DFT results

crystal	case	theory	remark	result
O vacancy with added 2 F near the interface of amorphous SiO$_{2}$ on amorphous InGaZnO$_{4}$ (model 2)	1.8 Å into the amorphous SiO2 from interface 2	hybrid DFT (HSE06)	one site in one model; not checked against measurements	binding energy (positive if bound) relative to 2 separate atoms of interstitial F 5.4 Å into the amorphous SiO2 (Fermi level at the VBM of amorphous InGaZnO4) 1.28 eV; binding energy (positive if bound) relative to 2 separate atoms of interstitial F 5.4 Å into the amorphous SiO2 (Fermi level at mid-gap of amorphous InGaZnO4) 3.90 eV; binding energy (positive if bound) relative to 2 separate atoms of interstitial F 5.4 Å into the amorphous SiO2 (Fermi level at the CBM of amorphous InGaZnO4) 5.31 eV
O vacancy with added 2 F near the interface of SiO2 on Si(001) (model 2)	0.2 Å into the amorphous SiO2 from interface 1	hybrid DFT (HSE06)	one site in one model; not checked against measurements	binding energy (positive if bound) relative to 2 separate atoms of interstitial F 5.4 Å into the amorphous SiO2 (Fermi level at the VBM of Si) 5.23 eV; binding energy (positive if bound) relative to 2 separate atoms of interstitial F 5.4 Å into the amorphous SiO2 (Fermi level at mid-gap of Si) 4.10 eV; binding energy (positive if bound) relative to 2 separate atoms of interstitial F 5.4 Å into the amorphous SiO2 (Fermi level at the CBM of Si) 2.98 eV